First-principles data

1. beta-LFP, calculated at 600 K: r²SCAN+U force from third-order IFCs as % of that from second-order IFCs at classical thermal displacements 21, percent of heat-carrying phonon scattering due to four-phonon processes 16, coherences' conductivity κ_C as a percentage of total lattice thermal conductivity 18
2. NbIrSn intermetallic (space group F4̄3m): r2SCAN meta-GGA (remark: signs depend on the cell's orientation) EO coefficient r41 -2.42 pm/V
3. N7 Si4 Sr1 Y1 (space group P6₃mc), electron carriers: r²SCAN + SOC absolute Seebeck coefficient S(T = 900 K) at doping level N = 1e+18 cm⁻³ -588 μV K⁻¹, absolute Seebeck coefficient S(T = 900 K) at doping level N = 1e+19 cm⁻³ -392 μV K⁻¹, absolute Seebeck coefficient S(T = 900 K) at doping level N = 1e+20 cm⁻³ -218 μV K⁻¹, absolute Seebeck coefficient S(T = 900 K) at doping level N = 1e+21 cm⁻³ -100 μV K⁻¹
4. Sr2CoSi2O7 (space group P-421m): r²SCAN+U phonon cut-off frequency ν_max 1064 cm⁻¹, highest Γ-point LO phonon wavenumber 1061 cm⁻¹, phonon band centre 414 cm⁻¹, T_D derived from the average phonon frequency 795 K, largest gap in the vibrational density of states (VDOS) 162 cm⁻¹, E_ZPE 77.1 meV atom⁻¹